DFT results

DFT-r2SCAN predicts that a Zn atom (bonded to 4 O; 3.45 Å from the defect) at an O vacancy holding one H (charge -1; as H on metal; the missing O was bonded to 1 In and 3 Zn; nearest metals Zn at 1.6 Å, Zn at 1.8 Å, In at 2.0 Å, Zn at 2.2 Å and Zn at 3.1 Å) in amorphous 5:1:6 indium-gallium-zinc oxide (remark: not checked against measurements; a learned potential made the glass; it may ionize in a larger cell; metals trap two of the electrons, and in HSE06 such forms are almost never as stable as charge +1; without the cell's charged background, about 0.2 eV higher per unit of positive charge; with the core hole its sign may differ) has a Zn 1s binding energy shift in the initial-state approximation, relative to the Zn mean in the pristine film of 0.07 eV and an initial-state chemical shift of the Zn 1s XPS binding energy from the same atom's defect-free value of 0.07 eV. DFT-r2SCAN gives a Zn atom (bonded to 4 O; 3.94 Å from the defect) at an O vacancy holding one H (charge -1; as H on metal; the missing O was bonded to 2 In and 2 Zn; nearest metals Zn at 1.9 Å, In at 2.0 Å, In at 2.5 Å, Zn at 2.8 Å and In at 3.5 Å) in a-InGaZnO4 model prepared by cooling at 270 K/ps (remark: not checked against measurements; a learned potential made the glass; metals trap two of the electrons, and in HSE06 such forms are almost never as stable as charge +1; includes a lasting rearrangement of the glass; without the cell's charged background, about 0.2 eV higher per unit of positive charge; with the core hole its sign may differ) a Zn 1s binding energy shift in the initial-state approximation, relative to the Zn mean in the pristine film of -0.16 eV and an initial-state chemical shift of the Zn 1s XPS binding energy from the same atom's defect-free value of -0.16 eV.